Calculated properties

(0001)-oriented CaCuAs surface (P6_3/mmc, #194), half a plane of Ca termination above CuAs, from the bulk band edges
functional: HSE06 hybrid DFT
remark: The ionisation energy lies outside the usual range, so it may be wrong
E_vac − E_VBM: 1.39 eV

(0 1 0)-oriented Ga7BN8 surface (Cm, #8), N termination above Ga4N2, from the bulk band edges
functional: r2SCAN meta-GGA
E_vac − E_VBM: 5.70 eV

Ga3AlN4 (Cm), (10-1) surface, ending in Ga2N2 over GaAlN2, from the bulk band edges
functional: r2SCAN meta-GGA
E_vac − E_VBM: 6.02 eV

(11-20)-oriented LiNbO3-type MgTiO3 surface, O termination above O and O, from the bulk band edges
functional: HSE06 hybrid DFT
E_vac − E_VBM: 8.11 eV

(1 1 1)-oriented monoclinic BiScO3 surface, half a plane of O termination above Bi, from the bulk band edges
functional: HSE06 hybrid DFT
E_vac − E_VBM: 6.00 eV

(1 1 1)-oriented ZnMoO4 surface (P2/c, #13), O termination above O, from the bulk band edges
functional: HSE06 hybrid DFT
E_vac − E_VBM: 8.63 eV

manganochromite (MnCr2O4), (1 0 0) surface plane, half a plane of Mn termination above 2 O, from the bulk band edges
functional: HSE06 hybrid DFT
E_vac − E_VBM: 5.44 eV

(0 0 1)-oriented Ca2LaSbO6 surface (P2_1/c, #14), O termination above Ca, from the bulk band edges
functional: HSE06 hybrid DFT
E_vac − E_VBM: 5.68 eV